{"formula": "uranium plutonium chloride UPuCl8", "sg": "#82", "xc": "r2SCAN+U", "density [g/cm³]": 4.92, "energy above competing phases [meV/atom]": 6}